Computed values

When ordered In₀.₅Al₀.₂₅Ga₀.₂₅Sb (space group No. 111) is calculated with PBEsol, the energy of mixing from InAlSb2 and InGaSb2 in the P-4m2 structure is 1.360 meV/atom.